Formula	Symmetry	Case	Method	Remark	Highest-frequency Γ mode without LO–TO splitting [cm-1]
Hg7O3Cl2	Pbcm	-2% biaxial strain in the (001) plane	HSE06	without LO-TO splitting	585
CuTi2Te4	C2/m	-	PBEsol	without LO-TO splitting	263
ordered Na₀.₇₅Li₀.₂₅AlC	P-6m2, no. 187	-	PET-OMAD-S (machine-learned potential)	without LO-TO splitting	733
InGa4Al2N7	R3m	-	SevenNet-0 (machine-learned potential)	without LO-TO splitting	745
C2H8N4O3	P21/c	at 1 GPa	rVV10	without LO-TO splitting	3404
Mo₂RhNi	P4/mmm, no. 123	-	MACE-MPA-0 (machine-learned potential)	without LO-TO splitting	193
Pt3AgCd2	P4/mmm	-	PET-OMAD-S (machine-learned potential)	without LO-TO splitting	186
ordered LiLuPdSn₀.₅Si₀.₅	R3m, no. 160	-	PET-OMat-S (machine-learned potential)	without LO-TO splitting	387
Na₂LuScTe₄	P2/m, no. 10	-	PET-OMat-S (machine-learned potential)	without LO-TO splitting	212
NbCo₄Mo₅	P4/mmm, no. 123	-	PET-OMat-S (machine-learned potential)	doubtful: it relaxed to a cell whose proportions differ from the given one's by over 8%; without LO-TO splitting	233
rock-salt YTe	Fm-3m, no. 225	-	LDA	without LO-TO splitting	183
MgCrFe2B4	Pmmm	-	PBEsol	without LO-TO splitting	928